When ZrBrClF in P21/m, monoclinic is calculated with r2SCAN, for the best-conducting or the mean polarisation, the photon energy for an interband contribution of 1 to the imaginary permittivity (light polarized along the best-conducting direction or polarization-averaged) is 0.37 eV and the lowest plasmon resonance energy (max-conductivity or avg. polarization) is 2.50 eV. When CoPtCu2Au7O2 in R3m is calculated with r2SCAN+rVV10, the crystallographic density Dx is 15.95 g cm⁻³, the energy relative to the most stable decomposition products is 41 meV atom⁻¹, the cohesive energy (E_coh) is 4.32 eV/atom and the N(EF) is 0.25 per eV per atom. In experiments on ZrP (Fm-3m), the density is 5.43 g/cm³ (α, X-ray). When NaCl-type zirconium monophosphide is calculated with r2SCAN, the crystallographic density Dx is 5.48 g cm⁻³, the energy relative to the most stable decomposition products is 47 meV atom⁻¹, the cohesive energy (E_coh) is 6.05 eV/atom and the N(EF) is 0.46 per eV per atom. When the titanium molybdenum zinc germanide Ti4Mo2ZnGe in P4/mmm, tetragonal is calculated with r2SCAN, the net magnetic moment μ is 0.0 μB/atom. When TlIn(BO3)2 in R-3 is calculated with r2SCAN, the hole effective mass in the heaviest direction is 3.16 m_e, the splitting between the top two valence bands at the VBM is 0.66 eV, the minimum direct CB1–CB2 splitting near the CBM is 3.87 eV and the minimum VB1–VB2 splitting over states near the VBM is 0.32 eV. When Ba2CdBr6 in P-62m is calculated with r2SCAN+rVV10, the volume is 30 Å3/atom. When the tin tantalum oxide Sn2Ta2O7 in Cc, monoclinic is calculated with r2SCAN, the computed E_gap is 1.8 eV. When intermetallic KCu4In4 in I4/m, tetragonal is calculated with r2SCAN, the crystallographic density Dx is 6.03 g cm⁻³, the energy relative to the most stable decomposition products is 168 meV atom⁻¹, the cohesive energy (E_coh) is 2.86 eV/atom and the N(EF) is 0.24 per eV per atom. When intermetallic MgPd2Sn in Fm-3m, cubic is calculated with r2SCAN, the smallest principal value of ħω_p is 7.56 eV, the flat-surface solar absorptance is 29 %, the −Re(ε)/Im(ε) at a wavelength of 633 nm is 2.30, the R(633 nm) is 74 % and the light transmittance τv of a layer of thickness 10 nm under daylight illumination is 74 %. We ran r2SCAN on the beryllium aluminum boride Be4Al3B4 in I4/mmm, tetragonal and found that its volume is 9 Å3/atom. We ran r2SCAN+rVV10 on Tl3SCl in Pnma, orthorhombic and found that its enthalpy of formation is -0.6 eV/atom. We ran r2SCAN on potassium zirconate in Cmcm, orthorhombic and found that its net magnetic moment μ is 0.0 μB/atom. We ran HSE06 on K3Be2F7 in P21/c and found that its computed direct band gap is 9.03 eV. When cubic double perovskite BYNO is calculated with HSE06, the enthalpy of formation is -3.2 eV/atom. When SrAu2Zn3 in P6/mmm (wavelength: 633, thickness: 10) is calculated with PBEsol, from the optical spectrum, the intraband plasma frequency is 6.53 eV. When the barium cadmium sulfide BaCdS2 in Pnma, orthorhombic is calculated with Pollmann-Büttner model on r2SCAN, with the ions' screening, the binding energy of the direct exciton including lattice screening is 0.0351 eV and the direct exciton radius including ionic screening is 14.9 angstrom.